Simulation summary

Calculations on the reaction 13/3 AlH3(N(CH3)3)(g) + TiI4(g) → Al3Ti(s) + 4/3 AlI3(g) + 13/3 N(CH3)3(g) + 13/2 H2(g) with r2SCAN+rVV10//rev-vdW-DF2 (remark: this method missed its lab check, putting depositions too far uphill) yield an electronic energy change of the reaction, ΔE of -0.64 eV, a thermodynamic driving force as ΔG of reaction at 200 °C, each gas at 1 bar of -4.76 eV, a thermodynamic driving force as ΔG of reaction at 300 °C, each gas at 1 bar of -5.55 eV and a thermodynamic driving force as ΔG of reaction at 400 °C, each gas at 1 bar of -6.36 eV.
With ωB97M-V/C-PCM//B3LYP-D4, we obtain for the breaking of the Si-O bond in a cluster model of SiO2, Si(OSiH3)3-OSiH3, by HF with H3O⁺ participation in the aqueous phase (associative route in 1 M pre-associated etchant with 3 extra explicit solvent waters) (remark: this method missed its lab check; the change with temperature is unreliable) a common logarithm of the transition-state theory (TST) rate per bond per second with 1 molar pre-associated etchant at 80 °C of -2.9.
With a collision-limit estimate on ωB97M-V//PBE0-D3(BJ), we obtain for the gas-phase reaction InMe3(NMe3) → InMe3 + NMe3 (remark: not checked against measurements) an upper-bound log10 k(p→∞) at 200 °C, with k in s⁻¹ of 9.4, an upper-bound log10 k(p→∞) at 300 °C, with k in s⁻¹ of 10.9 and an upper-bound log10 k(p→∞) at 400 °C, with k in s⁻¹ of 12.0.
Calculations on dimethylbis(methylcyclopentadienyl)hafnium adsorbed on a full inhibitor layer of butanethiol (bound by BuSH + OH* → C4H9S* + H2O; 3.3 per nm²), less one molecule per cell, on amorphous HfO2 film surface with an areal OH density of 6.7/nm² (supercell area of 1.19 nm²) with transition-state theory on rev-vdW-DF2//r2SCAN+rVV10 (remark: not checked against measurements; one patch of a glass that a learned potential made; with estimated vibrations) yield an Arrhenius activation energy for molecular desorption (250 °C) of 0.71 eV, a decadic logarithm of the molecular desorption rate constant in s⁻¹ at 150 °C of 9.8, a decadic logarithm of the molecular desorption rate constant in s⁻¹ at 250 °C of 11.5 and a decadic logarithm of the molecular desorption rate constant in s⁻¹ at 350 °C of 12.6.
Calculations on a Zn atom (bonded to 4 O; 3.84 Å from the defect) at an O vacancy holding one H (charge +1; as H on metal; the missing O was bonded to 2 In and 2 Ga; nearest metals Ga at 2.1 Å, In at 2.2 Å, In at 2.2 Å, Ga at 2.4 Å and In at 3.5 Å) in amorphous phase of In-Ga-Zn-O with 3:2:1 cation stoichiometry with HSE06 on r2SCAN geometries (remark: such values missed their lab check; a learned potential made the glass) yield a QCC C_Q for Zn-67 of 18.9 MHz.
With r2SCAN meta-GGA, we obtain for the hcp Ru(0001) / 7 atomic planes of Ta-terminated rock-salt TaN(111) / fcc Cu(111) junction (bottom layer first, near-coincidence cell with 12, 9 and 13 surface unit cells, strain no more than 1.4%, twist angles between neighbouring crystals' close-packed directions θ_1 = 30°, θ_2 = 14°) (remark: an idealized interface; a lower structure may exist) a net Bader charge per unit area of the lower Ru of -5.7 e/nm², an areal Bader charge density of the TaN of 10.2 e/nm² and a net Bader charge per unit area of the upper Cu of -4.5 e/nm².
Calculations on an additional Na atom in organosilicate glass (SiCOH) containing one CH3 group for every three Si (averaged over cells with only the lowest-energy site of each counted) with HSE06 on r2SCAN geometries (remark: not checked against measurements; the glass is a bond-switching model) yield a (+/0) thermodynamic transition level above the valence band edge of 6.24 eV.
With GGA-PBEsol, we obtain for copper in #225 (remark: not checked against measurements) a Cu Frenkel pair formation energy for well-separated defects of 4.71 eV.